When rhombohedral Zn4MgSe2Te3 (space group R3m) is calculated with r²SCAN (remark: without LO-TO splitting), the highest zone-center phonon frequency is 304 cm⁻¹.

We ran r²SCAN on MgNi2Ga (space group P4/mmm) (on the lattice of MgPd2Ga) and found that its lowest optical phonon at the zone centre (negative if imaginary) is 82.57 cm⁻¹.

When CoPt2Al4 (space group R-3m) (+1.2% biaxial strain in the (0001) plane) is calculated with MACE-MPA-0 (machine-learned potential), the volume is 15.1 Å³ per atom.

When rhombohedral manganese disulfide (space group R-3m) (+3.6% biaxial strain in the (0001) plane) is calculated with r²SCAN+rVV10, the strain normal to the (0001) plane is -2.086 %.

We ran PBEsol on SrHfAs2O8 (space group P-3m1) and found that its bulk modulus is 72 GPa.

We ran optB88-vdW on Rb2NbSeCl5 (space group I4mm) (at 2 GPa) and found that its calculated band gap is 1.21 eV.

We ran rVV10 on orthorhombic ordered Hf0.25Zr0.75Ag2 (space group Immm) and found that its density of states within about 0.4 eV of the Fermi level is 0.537 states/eV per atom.

When orthorhombic titanium molybdenum vanadium silicide TiMo2VSi4 (space group Pmm2) is calculated with optPBE-vdW, the density of states within about 0.2 eV of the Fermi level is 0.574 states/eV per atom.

We ran r²SCAN on Cs2Rb2AuBr3 (space group Cmmm) and found that its highest zone-centre vibration of the computed cell is 89.98 cm⁻¹ and its energy of mixing from Cs4AuBr3 and Rb4AuBr3 in the Cmmm structure is 9.434 meV/atom.

When orthorhombic PbSi7C2Ge6 (space group Imm2) (-0.8% uniaxial strain along [001]) is calculated with PBEsol, the density of states within about 0.4 eV of the Fermi level is 0.244 states/eV per atom, the energy relative to the unstrained cell is 0.325 meV/atom and the uniaxial stress, positive in tension is -0.698 GPa.

We ran PBEsol on InGaS2 (space group C2/c) and found that its hole mass (harmonic mean over directions) is 0.466 m_e, its shear modulus (Hill average) is 10.83 GPa, its Young's modulus (Hill average) is 28.08 GPa, its Poisson's ratio (Hill average) is 0.296 and its longitudinal speed of sound in a polycrystal is 2.905 km/s.

We ran LDA on V3Cr4W5 (space group Imm2) (remark: doubtful: it includes the strain energy of another functional's geometry) and found that its formation energy is -0.01 eV per atom.

When tetragonal Ta-Ag-Co compound TaAgCo2 (space group P4/mmm) is calculated with rSCAN (remark: doubtful: the average over energy may be far from the value at the Fermi level itself, and can even change the other way), the density of states within about 0.2 eV of the Fermi level is 0.374 states/eV per atom.

We ran PBEsol on Ba2La2O2Se2S (space group C2/m) and found that its static dielectric constant is 15.9.

When tetragonal zinc indium gallium telluride ZnInGaTe4 (space group I-4) is calculated with PBEsol (remark: doubtful), the static dielectric constant is 14.1.

When monoclinic Al2Cu2SeS3 (space group C2) (+2% uniaxial strain along [010]) is calculated with SOGGA, the energy relative to the unstrained cell is 1.323 meV/atom and the uniaxial stress, positive in tension is 1.181 GPa.